Compound, Space group, Method, Result
Nb₃Fe₈Al, "R3m, #160", r2SCAN, total magnetic moment per atom 1.33 Bohr magnetons per atom
VAl2, I41/amd, r2SCAN, mean imaginary part of the interband dielectric function from 800 to 2500 nm 46
CaLa2Te2, P4/mbm, r²SCAN+rVV10, ⟨q_Bader⟩(La) 1.10 e; ⟨q_Bader⟩(Te) -1.53 e
ZnInCrS4, Imma, r2SCAN, shear modulus G 39.9 GPa; Young modulus 104 GPa; negative ratio of transverse to axial strain 0.30; mass per unit volume 4.34 g/cm³; bulk modulus of elasticity 85.0 GPa; universal anisotropy index A^U 0.40